* gaseous SiMe3(StBu): PBE0-D3(BJ) dipole moment 1.63 D, HOMO energy -6.49 eV, computed HOMO-LUMO gap 6.21 eV, zero-point energy 617.3 kJ/mol, standard entropy at 298 K 485 J/(mol K), harmonic wavenumber of the strongest infrared band 860 cm-1
* isolated neutral Al–Ru diatomic system, lowest state found, referenced to the free atoms: scalar-relativistic MP2 (remark: not checked against measurements) interaction energy (0.2 Å apart) 10438.3 eV, interaction energy (0.25 Å apart) 6396.4 eV, interaction energy (0.3 Å apart) 4183.2 eV, interaction energy (0.35 Å apart) 2897.8 eV, interaction energy (0.4 Å apart) 2085.1 eV, interaction energy (0.45 Å apart) 1502.4 eV
* clean W(110) surface, reaction [C5H4N]* + Ru(EtCp)2 → EtCp* + [C5H4N]Ru(EtCp)* (Ru(EtCp)2 = bis(ethylcyclopentadienyl)ruthenium) at a full inhibitor layer of pyridine (bound by pyridine → C5H4N* + ½ H2; 4.7 per nm²), 1.48 nm² surface unit cell: optB88-vdW//r2SCAN+rVV10 (remark: not checked against measurements; from a constrained structure, not a true saddle) transition-state energy (relative to the separated reactants) 5.42 eV, activation barrier (from the adsorbed state) 6.32 eV
* OsAl [Pm-3m], B diffusing interstitially: r2SCAN+rVV10 on rescaled r2SCAN geometries (remark: not checked against measurements) migration barrier for diffusion in three dimensions (without zero-point energy) 1.83 eV, migration barrier for diffusion in three dimensions (with zero-point energy from r2SCAN) 1.79 eV
* zircon (ZrSiO4), O-site vacancy (V(O)), charge -1, spin 1/2, about Cs symmetry, nucleus: O with 1 Si at 1.68 Å and 2 Zr at 2.16 to 2.21 Å, 4.36 Å from the atom with the most spin: r2SCAN on HSE06 geometries quadrupole coupling eQVzz/h of ¹⁷O -2.55 MHz, net spin on the atom (in its Voronoi cell) 0.001 electrons
* bare monoclinic HfO2(-111), one impact of a neutral 5 eV O atom, incident along the normal, on a line that passes 0.80 Å from O 1.2 Å below the top and 1.59 Å from Hf 1.2 Å below the top, slab at 0 K, at the moment of the greatest force on the projectile: RPBE on r2SCAN geometries (remark: not checked against measurements; one trajectory, not a mean) potential energy (relative to the slab at rest and the projectile far away) 3.29 eV
* the first intermediate in the aqueous cleavage of the Si-O bond of SiF3-OH by OH⁻, 3 further explicit waters, etchant at 1 mol/L, associative path; at this point: adduct: B3LYP-D4/C-PCM Si-O distance (bond to the leaving group) 1.672 Å
* amorphous InGaZnO4 of low density (5.24 g/cm³), O atom (neighbours Ga at 1.81 Å (which has 4 O), Zn at 1.93 Å (4 O), In at 2.04 Å (5 O)), defect-free, quenched sample 5: HSE06 ΔSCF on r2SCAN geometries (remark: not checked against measurements; a learned potential made the glass) core-level O 1s binding-energy shift (relative to its element's mean in the defect-free film) -0.53 eV
* the gas-phase oxidative addition MoCl4 + H2 → MoH2Cl4: PW6B95-D3(BJ)//ωB97X-D3(BJ) (remark: the same calculation in ωB97M-V missed its lab check on transition metals' reaction enthalpies) reaction enthalpy at 298 K 151.8 kJ/mol
* otherwise unpassivated Si(001)-(2×1), reaction Ga(C2H5)2* → GaC2H5* + H* + C2H4(g) (β-hydride elimination; the group's β H atom goes to a surface Si atom that is three or more bonds from its site) at the two atoms of one dimer (Si-Ga(C2H5)2 and Si-H), surface cell area 2.36 nm²: rev-vdW-DF2//r2SCAN+rVV10 (remark: not checked against measurements; the surface rearranged as it relaxed) desorption energy of the gaseous product 0.36 eV
* one In atom on free-standing graphene with a four-atom hole (one C and its three neighbours): HSE06+rVV10 on r2SCAN+rVV10 geometries (remark: the same calculation in r2SCAN+rVV10 missed its lab check) binding energy (at its deepest site, against the free atom, positive if bound) 2.54 eV, energy relative to an adatom on the pristine sheet (at its deepest site) -1.60 eV
* a shorted capacitor of tetragonal (P4mm) PbTiO3 (001) between Pt(001) electrodes, 17 cation planes thick, ending in TiO2, fcc Pt strained to fit the film, abrupt single-domain model, with Zr in place of all the outermost cations at its top interface, polarized away from the top interface: PBEsol on r2SCAN+rVV10 geometries (remark: not checked against measurements) out-of-plane electric field in the film (negative if it opposes the polarization) -0.1 MV/cm
* aluminum-doped Hf0.5Zr0.5O2 in the polar Pca2_1 phase, Al on 6.25% of cation sites with compensating V_O on 1.56% of O sites, film orientation (111), biaxial strain 0%, one Hf15Zr15Al2O63 SQS, switching path: uniform, via Pbcm, oxygen through the cation planes: DFT-LDA (remark: the same calculation in r2SCAN+rVV10 missed its lab check; real films switch at far lower fields) intrinsic coercive field from the path's steepest slope (forward) 18.4 MV/cm, intrinsic coercive field from the path's steepest slope (backward) 17.2 MV/cm
* dissociation of SiCl3N(C(CH3)(NCH3))(CH3)* into Me-amd* and SiCl3* on the Si-terminated IrSi(011) surface (axes b < a < c), Me-amd: N,N'-dimethylacetamidinate: harmonic transition-state theory on optB88-vdW//rev-vdW-DF2 (remark: the same calculation in rev-vdW-DF2 missed its lab check on barriers; only an estimate, as no saddle converged) log10 of the backward rate constant in s⁻¹ (300 °C, per site at unit coverages) -5.0, log10 of the reaction probability per collision from the gas (300 °C) 0.0
* zircon-type hafnium silicate, N atom occupying an O lattice site neighboring an O-site vacancy (N(O)–V(O)), charge +1, atom: N with 1 Si at 1.63 Å and 2 Hf at 2.15 Å, part of the defect: HSE06 ΔSCF on r2SCAN geometries (remark: such values missed their lab check) core-level N 1s binding-energy shift (relative to N on O's site at charge -1) 1.25 eV
* amorphous SiO2 with 4.1 OH per nm², reaction O-[C3H9Si]* + Hf(NEtMe)4 → O-Hf(NEtMe)3* + [C3H9Si]NEtMe (Hf(NEtMe)4 = tetrakis(ethylmethylamido)hafnium) at a full inhibitor layer of (dimethylamino)trimethylsilane (bound by SiMe3(NMe2) + H* → SiC3H9* + C2H7N; 2.8 per nm²), 1.45 nm² cell: HSE06-D3(BJ)//r2SCAN+rVV10 (remark: not checked against measurements; one patch of a glass that a learned potential made; the slab has a lower form) reaction energy (from the separated reactants to the adsorbed products) -0.23 eV, reaction energy (from the separated reactants to the separated products) -0.26 eV
* gas-phase oxidative addition of Si2H6 to Ru(CO)4 to form Ru(SiH3)2(CO)4: r2SCAN-D4//ωB97X-D3(BJ) (remark: the same calculation in ωB97M-V missed its lab check on activation energies) activation enthalpy at 298 K (from separated reactants, singlet path) -19.6 kJ/mol
* hydroxylated (0001) surface of wurtzite ZnO with 5.6 bridging OH groups per nm², surface Zn atom (bonded to 3 O; 1.5 Å below the adsorbate-free surface's top heavy atom) beside reacted AlMe2Cl (split into C2H6Al (on O) and Cl (on Zn)), 0.92 nm⁻² coverage: r2SCAN ΔSCF on r2SCAN+rVV10 geometries (remark: its lab check passed, but had no case like this; the slab has an unscreened polarization field; the slab's own field lowers the top's lines by roughly 0.2 eV against the substrate's; other products may be lower) core-level Zn 2p3/2 binding-energy shift (relative to the substrate's own line) 0.77 eV, initial-state part of the Zn 2p3/2 shift (relative to the substrate's own line) 0.70 eV
* substitutional P on the Se site in freestanding InSe monolayer: r2SCAN+rVV10+SOC (remark: such values missed their lab check) transition level above valence band (+1/0) 0.31 eV, transition level below conduction band (+1/0) 1.74 eV, transition level relative to the vacuum level (+1/0) -5.93 eV, transition level above valence band (0/-1) 0.94 eV, transition level below conduction band (0/-1) 1.11 eV, transition level relative to the vacuum level (0/-1) -5.30 eV
* O-precovered Ru(0001) (0.25 ML, hcp sites, 2×2), Si atom (bonded to N and 3 C) of intact adsorbed SiMe3(NEt2), 0.99 nm⁻² coverage: r2SCAN ΔSCF on r2SCAN+rVV10 geometries (remark: not checked against measurements; the hole is probably overscreened in this small cell) core-level Si 2p3/2 binding-energy shift (relative to Si bonded to N and 3 C in gaseous SiMe3(NEt2), after adding the adsorbate-free surface's work function) -0.08 eV, final-state (screening) part of the Si 2p3/2 shift (relative to Si bonded to N and 3 C in gaseous SiMe3(NEt2), after adding the adsorbate-free surface's work function) -1.53 eV
* amorphous indium-gallium oxide (2:1 In:Ga), O atom (bonded to 2 In and 1 Ga; 1.62 Å from the defect) at interstitial H (charge -1; as a hydroxyl; nearest metals Ga at 2.4 Å, In at 2.7 Å, In at 2.8 Å, In at 2.8 Å and In at 3.2 Å): LAK on r2SCAN geometries (remark: such values missed their lab check; a learned potential made the glass; it may ionize in a larger cell; metals trap two of the electrons, and in HSE06 such forms are almost never as stable as charge +1) quadrupole coupling C_Q of ¹⁷O 2.08 MHz
* SiPh(OMe)3 adsorbed on β-Si3N4(0001) with 6.0 NH2 and 6.0 NH per nm², coverage 0.67 × 10¹⁴ cm⁻², molecular state: rev-vdW-DF2//r2SCAN+rVV10 (remark: not checked against measurements) adsorption energy (negative if bound) -0.69 eV
* La2Pd2Pb [P4/mbm], r²SCAN geometry: GGA-PBEsol product ρλ of resistivity and mean free path (constant mean free path, along a) 20.3 ×10⁻¹⁶ Ω m², product ρλ of resistivity and mean free path (constant mean free path, along c) 17.1 ×10⁻¹⁶ Ω m², product ρλ of resistivity and mean free path (constant mean free path, from the conductivity's mean over directions) 19.1 ×10⁻¹⁶ Ω m²
* SiH3-covered Mo(321), 1.11 nm² surface supercell: rev-vdW-DF2 mean formation energy per adsorbate (0.9 per nm², against SiH4(g) and H2(g)) -2.44 eV, mean formation energy per adsorbate (2.7 per nm², against SiH4(g) and H2(g)) -2.46 eV, mean formation energy per adsorbate (7.2 per nm², against SiH4(g) and H2(g)) -1.96 eV, mean formation energy per adsorbate (8.1 per nm², against SiH4(g) and H2(g)) -1.76 eV, mean formation energy per adsorbate (10.8 per nm², against SiH4(g) and H2(g)) -1.10 eV